DFT results

When MgSiO3 (magnesium metasilicate) in No. 12 is calculated with PBE, the m_e* is 0.39 m₀.
When Mg2Ge2C2SeS in No. 42 is calculated with PBEsol, the m_e* is 0.35 m₀.
We ran PBEsol on TaNO in C2/m and found that its m_e* is 1.12 m₀.
When Pb6SeTe5 in No. 164 is calculated with r2SCAN (remark: doubtful), the m_e* is 0.18 m₀.